DFT results

Calculations on SrMg$_2$TeO$_6$ (R$\bar{3}$, #148) with DFT-r2SCAN yield a lowest zone-center optical phonon frequency (negative if imaginary) of 103.2 cm^-1, an ε$_∞$ (isotropic average) of 3.193 and a direction-averaged n(0) of 1.787. Calculations on GeSiO4 (Cmmm) with DFT-r2SCAN yield an a-axis length of 6.045 Å, a b of 6.111 Å, a lattice constant c of 2.770 Å, a crystal density of 5.345 g/cm³, an average nearest-neighbor distance of 1.803 Å and an average bond length from Ge to its 6 closest atoms of 1.873 Å.